Calculated properties

Ti4IrS8 [C2/m, No. 12] by DFT-r2SCAN => incompressibility 85 GPa
BaAg2S2 [I4/mmm, No. 139] by DFT-r2SCAN => energy separation ΔE to the next valence band 0.15 eV